Calculated properties

When AgCd2InSe2S2 (Cm, no. 8) is calculated with G0W0@r2SCAN (with r2SCAN's spin-orbit coupling added), the calculated least direct gap by G0W0 with spin-orbit coupling is 1.10 eV and the calculated excess of the least direct gap over the band gap by G0W0 with spin-orbit coupling is 0.00 eV.
We ran r2SCAN+rVV10 on CaBi2Te4 (R-3m) and found that its bulk modulus is 31 GPa.
When Ti3Re2Cd (P4/mmm) is calculated with r2SCAN, the shear modulus is 69 GPa and the Young's modulus is 181 GPa.
We ran r2SCAN on Zr4InN2 (Cmcm) and found that its elongation of the equilibrium shape is 1.05, its flatness of the equilibrium shape is 1.05, its share of the equilibrium shape on its main form of face is 34.6 %, its mean surface energy of the equilibrium shape is 1.66 J/m², its formation energy of a 5 nm particle is -1.005 eV per atom and its sphericity of the equilibrium shape is 0.93.
When Ni replacing Ga in CuGaSeS (I2_12_12_1, no. 24) is calculated with the study of a defect (r2SCAN, against HSE06's band edges), the defect's formation energy in mid-gap, under the growth that favours it is 0.10 eV.
When the (010) surface of CdZn4TeSe4 (Imm2) is calculated with r2SCAN, the surface energy is 0.35 J/m².
When the (001) surface plane of PbSnTe2 (P4/mmm, no. 123) is calculated with r2SCAN, the surface energy is 0.21 J/m².
We ran r2SCAN on TiTc2Sb (Fm-3m, no. 225) and found that its volume is 15.6 Å³ per atom.
We ran r2SCAN+rVV10 on CaZn2Al2 (I4/mmm) and found that its shear modulus is 43 GPa and its Young's modulus is 108 GPa.
We ran r2SCAN+rVV10 on spinel zinc indate (Fd-3m, no. 227) and found that its volume is 12.6 Å³ per atom.
We ran r2SCAN on Na2MgSn (P6_3/mmc, no. 194) and found that its formation energy is -0.28 eV per atom.
When LiMn2O3 (P1, no. 1) is calculated with r2SCAN+U, the largest atomic moment is 4.13 μB, the magnetisation is 0.00 T and the lead of parallel spins over the best other order is -44 meV per magnetic atom.